DFT results

1. beta-Si3N4, (0001) slab, film 7.3 angstroms in thickness: PBE (remark: doubtful: it includes the strain energy of another functional's geometry) surface formation energy 2.70 J/m^2 [measured: Si3N4 (phase not stated): mean surface energy 1.8 J/m² (clean powder)]
2. CaBGeP in P4/nmm, no. 129, (100) slab, film 4.0 angstroms in thickness: LDA (remark: doubtful: it includes the strain energy of another functional's geometry) surface formation energy 0.81 J/m^2
3. cubic Ag2O in Pn-3m, no. 224, (111) slab, film 8.1 angstroms in thickness: WC surface formation energy 0.65 J/m^2
4. Ta2O5 in Cmmm, no. 65, (010) slab, film 6.5 angstroms in thickness: PET-OMat-S (machine-learned potential) surface formation energy 0.65 J/m^2